{"formula": "Ca₂Au₃Ga₄Al", "sg": "P4̄m2", "case": "neutral Ca vacancy defect (Vac_Ca), calculated in a cell of 30 atoms", "xc": "r²SCAN+rVV10", "mean density of states in a window of roughly ±0.4 eV centred on E_F [states/eV per atom]": 0.415}
{"formula": "YScSb2", "sg": "R-3m", "case": "Ba substituting for Y, 1 in 7", "xc": "MS1", "mean density of states in a window of roughly ±0.4 eV centred on E_F [states/eV per atom]": 0.188}
{"formula": "TiTa₂W₅", "sg": "I4/mmm", "xc": "HSE", "mean density of states in a window of roughly ±0.4 eV centred on E_F [states/eV per atom]": 0.728}
{"formula": "α-tin", "case": "substitutional W (W_Sn), 1 of 32 replaced", "xc": "DFT-LDA", "remark": "doubtful: a missing or small moment may come from starting with too little spin, or none", "mean density of states in a window of roughly ±0.4 eV centred on E_F [states/eV per atom]": 0.273}
{"formula": "La₃Ni₃Au₃Sn₅Sb", "sg": "P2", "case": "pair in the far arrangement", "xc": "optB88-vdW", "mean density of states in a window of roughly ±0.4 eV centred on E_F [states/eV per atom]": 0.439}
{"formula": "TiTaAlC", "sg": "P6̄m2", "case": "B-for-C substitution (B_C), 1 of 8 replaced", "xc": "r²SCAN", "mean density of states in a window of roughly ±0.4 eV centred on E_F [states/eV per atom]": 0.310}
{"formula": "B2 RhIn", "xc": "r²SCAN+rVV10", "mean density of states in a window of roughly ±0.4 eV centred on E_F [states/eV per atom]": 0.477}
{"formula": "Pt3Al", "sg": "I4/mcm", "xc": "AM05+SOC", "mean density of states in a window of roughly ±0.4 eV centred on E_F [states/eV per atom]": 0.530}
{"formula": "La₄Si₃", "sg": "I4̄3d", "case": "neutral N interstitial defect (Nᵢ), calculated in a cell of 28 atoms", "xc": "HSE", "mean density of states in a window of roughly ±0.4 eV centred on E_F [states/eV per atom]": 0.367}
{"formula": "KCo₂Se₂", "sg": "I4/mmm", "xc": "GGA-PBEsol", "mean density of states in a window of roughly ±0.4 eV centred on E_F [states/eV per atom]": 0.850, "spin polarization ratio near the Fermi energy [%]": 22.68, "Voigt–Reuss–Hill shear modulus [GPa]": 28.79, "Young's modulus E in the Hill approximation [GPa]": 72.33, "elastic stiffness constant C11 [GPa]": 110.3, "elastic stiffness constant C12 [GPa]": 31.99}
{"formula": "W7MoN8", "sg": "P2", "case": "neutral Mo-on-W antisite (site 3 of 4), 32-atom cell", "xc": "r²SCAN+SOC", "mean density of states in a window of roughly ±0.4 eV centred on E_F [states/eV per atom]": 0.514}
{"formula": "UPdGa", "sg": "P6̄2m", "case": "Zn-for-Pd substitution (Zn_Pd) (next to 6 Ga and 3 U), 16.7% Zn doping", "xc": "DFT-LDA", "mean density of states in a window of roughly ±0.4 eV centred on E_F [states/eV per atom]": 2.025, "spin polarization ratio near the Fermi energy [%]": 66.86, "total spin magnetic moment of the cell [Bohr magnetons]": 13.28, "maximum spin magnetic moment on a single atom [Bohr magnetons]": 1.941}